orthorhombic V4O3F5 (space group Imm2, No. 44), Zr on the vanadium site (next to 3 F and 3 O), sublattice concentration 1/12 / HSE06 hybrid DFT / net spin moment of the cell 26 μB
monoclinic MgBe2Te3 (space group Cc, No. 9) / HSE06 hybrid DFT / lattice constant a 7.219 Å / lattice constant b 12.61 Å / lattice constant c 7.151 Å / density 4.575 g/cm³ / mean distance to the nearest neighbour 2.494 Å / β of the conventional cell 108.6 °
BaPdSiGe2 (space group I4mm) / r2SCAN+SOC (remark: doubtful: it includes the strain energy of another functional's geometry) / energy of formation -0.55 eV/atom
Ti3MoCu2 (space group P4/mmm) / PET-OMat-S (machine-learned potential) / bulk modulus 132 GPa
rhombohedral CsSrF3 (space group R-3c, No. 167), K on the Cs site, sublattice concentration 1/6 / GW (G0W0@PBE) / theoretical widest gap near the Fermi level 9.511 eV / theoretical gap between filled and empty levels 9.511 eV
alpha-cristobalite SiO2 (space group P41212), Cd substituting for Si, 1 in 8 / r2SCAN meta-GGA / lattice constant a 5.043 Å / lattice constant c 7.471 Å / mean distance from the doped site to its 4 nearest neighbours 2.107 Å / change in volume per atom 10.42 %
(110) tetragonal BaY2Ag3 surface (space group P4/mmm, No. 123), 7.9 Å thin film / HSE06 hybrid DFT / work function 2.77 eV
half-Heusler HoPtSb / HSE06 hybrid DFT / density of states within about 0.4 eV of the Fermi level 1.403 states/eV per atom / spin polarisation near the Fermi level -76.27 % / largest spin moment on one atom 3.558 μB